Calculated properties

r2SCAN run on InP (indium monophosphide), Sn-for-In substitution complexed with a vacant In site (SnIn–VIn), charge -2, atom: P with 3 In at 2.52 to 2.53 Å, 2.2 Å from the defect finished: net Bader charge on P in the ground state = -0.67 e, change in P Bader charge relative to the perfect crystal = 0.15 e
r2SCAN run on GaP (gallium monophosphide), Cd-for-Ga substitution complexed with a vacant P site (CdGa–VP), charge -2, atom: P with 3 Ga at 2.32 to 2.33 Å and 1 Cd at 2.59 Å, 2.6 Å from the defect finished: net Bader charge on P in the ground state = -0.80 e, change in P Bader charge relative to the perfect crystal = 0.00 e